Calculations on the gas-phase reaction ScCl2(NHMe) → ScCl2 + NHMe with a collision-limit estimate on ωB97M-V//PBE0-D3(BJ) (remark: not checked against measurements) yield a log10 of an upper bound on the high-pressure rate constant in s⁻¹ (200 °C) of -24.2, a log10 of an upper bound on the high-pressure rate constant in s⁻¹ (300 °C) of -16.7 and a log10 of an upper bound on the high-pressure rate constant in s⁻¹ (400 °C) of -11.5.